Calculated properties

HSE predicts that arsenic replacing tellurium (site 3 of 4) in WTi3Te8 (P-6m2) (site fraction 1/32) (remark: doubtful) has a total magnetic moment per cell of 1 Bohr magnetons.
GGA-PBE predicts that bismuth replacing hafnium in monoclinic HfO2 (P2_1/c) (site fraction 1/8) has a total magnetic moment per cell of 1 Bohr magnetons and a maximum site-projected spin moment of 0.118 Bohr magnetons.